Zn₆SeSTe₄ in I222, -2.4% (010) biaxial strain; Stillinger-Weber (force field) (remark: doubtful: it relaxed to a cell whose proportions differ from the given one's by over 8%); average volume per atom: 24.2 Å³ per atom
Li$_2$InAlSeS$_3$ in Cm, no. 8; GGA-PBEsol; heat of formation: -1.07 eV/atom